Calculations on Rb2Cd8As3P3 (P2/m) with DFT-PBE yield a mean bond length at the As site for 4-fold coordination of 2.743 Å and a mean bond length at the P site for 4-fold coordination of 2.670 Å. Calculations on the (10-10) surface of zirconium tantalum nitride ZrTaN2 (P-3m1) (10.4 Å film) with DFT-PBEsol yield a vacuum work function of 4.06 eV. Calculations on Ga2AlAsSb2 (Cm) with PBE0 yield a theoretical largest spacing between adjacent energy levels near the Fermi level of 1.592 eV and a theoretical energy separation between the highest filled and lowest empty states of 1.592 eV. Calculations on a neutral Se vacancy (next to 3 Hf) in HfWS2Se2 (P3m1) (24-atom cell, from the pure elements) with PET-MAD-S 1.6 (machine-learned potential) (remark: doubtful: it includes the strain energy of another functional's geometry) yield an E_f of 2.19 eV. Calculations on CaFCl (11-20) (P6_3/mmc) (3.9 Å film) with DFT-PBE yield a surface energy γ of 0.29 J m-2. Calculations on the (111) surface of dicopper oxide (Cu2O) (Pn-3m) (10.0 Å film) with HSE03 yield a theoretical direct gap Eg,dir of 1.583 eV. As measured, bulk Cu2O (Pn-3m) has a band gap of 2.1 eV (298 K). Calculations on Fe substituting for Mo in 2H-MoS2 (P63/mmc) (1 in 8) with PBE0 yield a theoretical largest spacing between adjacent energy levels near the Fermi level of 0.947 eV, a theoretical energy separation between the highest filled and lowest empty states of 0.947 eV, a M_tot per cell of 2 μ_B and a max. atomic spin moment ms of 2.943 μ_B. With r²SCAN+D3(BJ), we obtain for a neutral hafnium vacancy defect in HfZrSe2Te2 (P3m1) (24-atom cell) (remark: doubtful: the cell, or its vacuum, may be too small for this result) an average outward displacement of the defect's nearest neighbors of 0.129 Å and a maximum displacement of a host atom from its unrelaxed position of 0.463 Å. Calculations on 3C-carborundum with HSE06@PBE yield a theoretical direct gap Eg,dir of 5.770 eV. In the lab, it shows a smallest direct gap of 6.0 eV (3C, 298 K). Calculations on barium iron tantalate (Ba2FeTaO6) (P4/mmm) with SevenNet-0 (machine-learned potential) yield a Hill shear modulus of 82.15 GPa, an E_Hill of 206.0 GPa, an elastic stiffness coefficient c11 of 285.0 GPa, an elastic stiffness coefficient c12 of 96.61 GPa, an elastic stiffness coefficient c13 of 89.90 GPa and an elastic stiffness coefficient c33 of 172.6 GPa. Calculations on In2BP2As (I-4m2) with DFT-PBEsol yield an electronic density of states near the Fermi level (within about 0.4 eV) of 0.126 states/eV per atom. Calculations on a substitutional lead impurity at the lithium site in sodium lithium niobium oxide NaLiNb2O6 (R3) (1 in 4) with PET-OMat-S (machine-learned potential) yield a ΔE_sub of 2.49 eV. Calculations on a substitutional hafnium impurity at the zirconium site in Zr2BC (R-3m) (1 in 14) with DFT-PBE yield an a-axis length of 3.355 Å, a lattice parameter c of 16.93 Å, an average nearest-neighbor distance at the 6-coordinate dopant site of 2.388 Å and a change in average atomic volume of -0.219 %. With DFT-PBEsol, we obtain for the vanadium tin oxide VSnO4 (Cmmm) a volume of 11.0 Å3/atom. Calculations on intermetallic ZnIn2 (I4/mcm) with PET-OMat-S (machine-learned potential) yield an elastic stiffness coefficient c11 of 43.65 GPa, an elastic stiffness coefficient c12 of 29.57 GPa, an elastic stiffness coefficient c13 of 35.17 GPa, an elastic stiffness coefficient c33 of 61.30 GPa and an elastic stiffness coefficient c44 of 4.63 GPa. Calculations on the (11-20) surface of GaAlN2 (P3m1) (7.9 Å film) with MACE-MPA-0+D3(BJ) (machine-learned potential) yield a surface energy γ of 2.23 J m-2. With vdW-DF, we obtain for a free-standing 2D crystal of 1T-chromium ditelluride (P-3m1) (2 layers) a magnetization M of 0.83 μB/atom. Calculations on pyrite-type palladium diselenide (110) (6.6 Å film) with PET-MAD-S 1.6 (machine-learned potential) yield a surface energy γ of 0.56 J m-2. With DFT-PBE, we obtain for intermetallic Mn2ZnAl (110) (P4/mmm) (7.7 Å film) an electronic density of states near the Fermi level (within about 0.2 eV) of 0.865 states/eV per atom, a near-EF spin polarization of -35.67 % and a max. atomic spin moment ms of 3.246 μ_B. Calculations on the (0001) surface of TaGeSi (P3212) (11.1 Å film) with optB88-vdW (remark: doubtful: it includes the strain energy of another functional's geometry) yield a surface energy γ of 2.08 J m-2. With DFT-r2SCAN, we obtain for the (100) surface of YCuAs2 (P4/nmm) (7.7 Å film) a vacuum work function of 4.00 eV. Calculations on BaSrZrTiO6 (F-43m) with SevenNet-0 (machine-learned potential) yield a maximum phonon frequency at Γ (simulation cell) of 785.6 cm^-1. With DFT-r2SCAN, we obtain for a (010) slab of titanium platinum silicide TiPtSi2 (about 9 Å thick (on the ordered crystal's own axes)) a vacuum work function of 4.84 eV. With DFT-r2SCAN, we obtain for SnGe4 (C2/m) (remark: doubtful: it includes the strain energy of another functional's geometry) a ΔHf of 0.05 eV atom⁻¹. Calculations on a substitutional carbon impurity at the nitrogen site (next to 2 Ge and 1 Si) in ordered Ge1.5Si1.5N4 (P-6) (1 in 16) with optB86b-vdW yield a M_tot per cell of 0.999 μ_B and a max. atomic spin moment ms of 0.361 μ_B. Calculations on a free-standing 2D crystal of MoSeTe (R3m) (1 layer) with DFT (LDA) (remark: doubtful: it includes the strain energy of another functional's geometry) yield a ΔHf of -0.44 eV atom⁻¹. With WC, we obtain for wolfram (W) an electronic density of states near the Fermi level (within about 0.2 eV) of 0.467 states/eV per atom and an average vF of 8.279 10⁵ m/s. With DFT-PBE, we obtain for the (110) surface of chromium tetraboride (CrB4) (Immm) (9.6 Å film) (remark: doubtful: it includes the strain energy of another functional's geometry) a surface energy γ of 2.37 J m-2. With WC, we obtain for scheelite-type zirconium orthogermanate (001) (10.5 Å film) an EA of 3.58 eV. Calculations on alpha-lithium metaaluminate (11-20) (5.6 Å film) with PBE0@PBE yield a theoretical direct gap Eg,dir of 5.879 eV. Calculations on As substituting for Te in rock-salt PbTe (Fm-3m) (1 in 16) with SCAN (remark: doubtful: it includes the strain energy of another functional's geometry) yield a ΔE_sub of 1.26 eV. Calculations on TiCo2Al (P4/mmm) with DFT-PBE yield an a-axis length of 4.112 Å and a lattice parameter c of 2.930 Å.